Simulation summary

At the HISS level, a neutral Si vacancy in SiBi3O7 (P63) (44-atom cell) shows a density of states within about 0.4 eV of the Fermi energy of 0.000 states/eV per atom. At the HSE level, a film, in (100) orientation, of Ta$_{5}$Ga$_{3}$ (thickness ≈ 10 Å, Ge substituted for the outermost Ga) shows a computed E$_{g}$ of 0.00 eV.